[RPBE//rev-vdW-DF2] *HCOOH + *O → *HCOO + *OH on Ru(0001): Ea relative to separately adsorbed reactants = 0.45 eV
[r²SCAN (VASP)] cubic aluminum (Fm-3m, #225), Mo substituting for Al at the (111) coherent twin boundary, ΔE = E(site) − E(bulk site) (remark: not checked against measurements; the reference site may not be converged): segregation energy in a hexagonally stacked layer 0.0 Å from the fault centre = -0.057 eV, relative energy of the site with local cubic stacking at a distance of 2.3 Å from the middle of the fault = 0.196 eV, relative energy of the site with local cubic stacking at a distance of 4.6 Å from the middle of the fault = 0.037 eV, relative energy of the site with local cubic stacking at a distance of 6.9 Å from the middle of the fault = 0.066 eV
[DFT-HSE06] defect complex of an oxygen vacancy and an added hydrogen atom near the a-Al₂O₃/a-InGa₃Zn₂O₈ heterointerface, 0.4 Å from interface 2 on the amorphous Al₂O₃ side (remark: one site in one model; includes a wider rearrangement of the stack; a lower structure may be missing; the passivant doesn't stay bonded at the defect; not checked against measurements): EB, positive when bound, relative to interstitial H 4.1 Å deep in amorphous Al₂O₃, EF = E_VBM of amorphous InGa₃Zn₂O₈ = 0.09 eV, binding energy (positive if bound) relative to interstitial H 4.1 Å into the amorphous Al₂O₃, Fermi level at mid-gap of amorphous InGa₃Zn₂O₈ = 0.09 eV, Eb(H) referenced to H interstitial 4.1 Å inside a-Al₂O₃, bound > 0, EF = EC of a-InGa₃Zn₂O₈ = 0.09 eV
[r²SCAN+rVV10//rev-vdW-DF2] reaction MoCp2* + H* → Mo(Cp)* + CpH* on Mo(110) (remark: the same calculation in rev-vdW-DF2 missed its lab check; the saddle is only one stage's, and another may be higher; DFT didn't follow the whole path): Ea relative to separately adsorbed reactants = 1.78 eV
[r²SCAN+rVV10] slab model of the orthorhombic Pca21 ZrO₂ (001) surface (free-standing, 6 cation layers), polar c axis, +3% in-plane biaxial strain, 1 OH⁻ on the P+ face and 1 H⁺ on the P− face per 28 Å² (remark: the same calculation in HSE06 missed its lab check; sensitive to the arrangement of H; the k-mesh can miss a band edge): IP (bulk VBM, P⁺ surface) = 6.85 eV, ionisation potential from the bulk valence band maximum at the negatively polarised face = 6.35 eV
[ωB97X-D3(BJ)] gaseous PHCl2⁺, doublet, cation of: dichlorophosphine: harmonic vibrational wavenumber (mode 1 of 6, in increasing order) = 215 cm⁻¹, harmonic vibrational wavenumber (mode 2 of 6, in increasing order) = 599 cm⁻¹, harmonic vibrational wavenumber (mode 3 of 6, in increasing order) = 689 cm⁻¹, harmonic vibrational wavenumber (mode 4 of 6, in increasing order) = 698 cm⁻¹, harmonic vibrational wavenumber (mode 5 of 6, in increasing order) = 880 cm⁻¹, harmonic vibrational wavenumber (mode 6 of 6, in increasing order) = 2465 cm⁻¹
[r²SCAN on r²SCAN+rVV10 geometries] bare a-InGaZnO₄ surface, C atom (in C6H15InN; bonded to 2 H, C and In) of reacted (3-dimethylaminopropyl)dimethylindium (split into C6H15InN (on O) and CH3 (on In)), coverage = 0.86/nm2 (remark: one small patch, and a learned potential made the glass; other products may be lower): atoms-in-molecules (AIM) charge on C in the ground state = -0.34 e, Bader charge of C with the core hole (hole charge included) = -1.16 e, screening electrons gained by the adsorbate with the core hole (Bader count, which overstates charge transfer) = 0.12
[ωB97X-D3(BJ)] the gas-phase ligand exchange TiF4 + AlH3 → TiHF3 + AlH2F: first reactant's reacting Ti–F bond length = 1.74 Å, first-reactant Mayer bond order for the Ti–F bond that undergoes reaction = 0.98, Hirshfeld charge q_Ti in reactant 1 = 0.84 e, Al–H interatomic distance for the bond undergoing reaction in the second reactant = 1.59 Å, BO_Mayer(Al–H) of the reacting bond in reactant 2 = 0.95, Hirshfeld atomic charge q(Al) in the second reactant = 0.49 e
[DFT-HSE06] β-silicon nitride (P6₃/m, #176), Fe_Si, charge -1, spin 5/2, about Cs symmetry, nucleus: Si with 4 N at 1.68 to 1.74 Å, 3.07 Å from the atom with the most spin (remark: the isotropic part lacks core polarization): isotropic HFCC of ²⁹Si = -1.17 MHz, b(²⁹Si) (A∥ = a + 2b) = -0.50 MHz
[rev-vdW-DF2 on r²SCAN+rVV10 geometries] amorphous silicon oxycarbide with 9% C and no H (modelled as Si42C10O64), one H2 molecule, at one cell's lowest site, centred 3.05 Å from the nearest atom of the undisturbed glass, closest contact H to O 2.75 Å (remark: not checked against measurements; the glass is a bond-switching model): solution energy (relative to the free gas, negative if bound) = -0.15 eV
[DFT (LDA)] Sc-doped tetragonal (P42/nmc) Hf₀.₅Zr₀.₅O₂ with Sc on 6.25% of cation sites and compensating vacancies on 1.56% of O sites, in-plane cell vectors of the polar phase's (111) plane scaled by -1% biaxial strain, own orientation of lowest energy, one special quasi-random Hf₁₅Zr₁₅Sc₂O₆₃ cell (remark: the same calculation in r2SCAN+rVV10 missed its lab check): energy referenced to the polar Pca21 film = 14.4 meV per formula unit
[scalar-relativistic ωB97M-V] an isolated pair of neutral Na and Pt atoms, lowest electronic state found, relative to the separate atoms (remark: not checked against measurements; lacks spin-orbit coupling, which matters here): V(r = 1.5 Å) = 9.687 eV, V(r = 1.6 Å) = 5.866 eV, V(r = 1.8 Å) = 1.743 eV, V(r = 2 Å) = -0.409 eV, V(r = 2.2 Å) = -1.594 eV